1. MoH2Cp2 adsorbed on Mo(111): detailed balance with unit sticking on optB88-vdW//rev-vdW-DF2 (remark: the same calculation in rev-vdW-DF2 missed its lab check on binding energies; some starts fell apart, so it may be short-lived) log10(kd/s⁻¹) for desorption at 200 °C -20.7, log10(kd/s⁻¹) for desorption at 300 °C -13.9, log10(kd/s⁻¹) for desorption at 400 °C -9.2